DFT results

SiO2 film on a relaxed Si0.75Ge0.25(001) substrate, model's 4 Si atoms bonded to three Si and one O in the Si0.75Ge0.25 in a stack / PBEsol on HSE06 geometries (remark: atoms' shifts narrowly missed their lab check; one small model of the interface; the alloy is an ordered stand-in; the frozen core made Si's shifts 12% too large in test molecules) / mean initial-state Si 2p core-level shift (CLS), referenced to the average BE inside the Si0.75Ge0.25 0.49 eV / minimum initial-state Si 2p core-level shift relative to the mean line inside the Si0.75Ge0.25 0.33 eV / maximum initial-state Si 2p binding energy shift relative to the average line inside the Si0.75Ge0.25 0.63 eV
gas-phase dissociative ionization e⁻ + TiF4(SMe2) → TiF4⁺ + Me2S + 2 e⁻ / r2SCAN-D4//ωB97X-D3(BJ) (remark: not checked against measurements) / 0 K thermochemical threshold energy 14.89 eV
gas-phase dissociation SiCl3(dmp)⁻ → SiCl3⁻ + dmp, dmp: 3-dimethylaminopropyl / ωB97M-V//ωB97X-D3(BJ) (remark: not checked against measurements) / 0 K dissociation energy 1.29 eV
SiH3(NEt2) adsorbed on bare cubic TaN(100), distorted, coverage 0.65 per nm², reacted: split into SiC4H11N (on N and Ta) and 2 × H (on Ta), 2 Si-H bonds opened / rev-vdW-DF2 (remark: the same calculation in r2SCAN+rVV10 missed its lab check; the thin slab distorts; the surface is metastable, as it has a lower form; other products may be lower) / reactive chemisorption energy, gas-phase reference (negative = exothermic) -2.18 eV
reaction Zn(Me-amd)(C2H5)* → Zn(Me-amd)* + C2H5* on Cu(111), Me-amd: N,N'-dimethylacetamidinate / harmonic transition-state theory on r2SCAN+rVV10//rev-vdW-DF2 (remark: the same calculation in rev-vdW-DF2 missed its lab check on barriers; only an estimate, as no saddle converged; a reactant or product has no intact minimum) / log10 kb (s⁻¹ per site, unit coverages) at 300 °C 9.3
aqueous cleavage of the Si-Si bond of SiH3-SiH3 (a cluster model of silicon) by HF with acetic acid, reactants plus 3 explicit H2O, preformed etchant complex conc. 1 M, direct non-adduct route / PBE0-D3(BJ)/SMD//B3LYP-D4 (remark: this method missed its lab check) / Gibbs energy of activation at 25 °C taken as the largest increase from the reactants or any preceding minimum 110.6 kJ/mol / log10 k (Eyring, per bond, k in s⁻¹, 25 °C, 1 M preassociated etchant) -6.6
gaseous WO(SiH3)F3 / ωB97X-D3(BJ) / permanent dipole moment 1.28 D
sapphire (Al2O3), Na(i) defect, chemical potentials referenced to the elemental phases / rev-vdW-DF2 with HSE06 band edges (remark: a lower state may be missing; not checked against measurements) / defect formation energy at mid-gap 3.60 eV / lowest-formation-energy charge state at midgap 1 e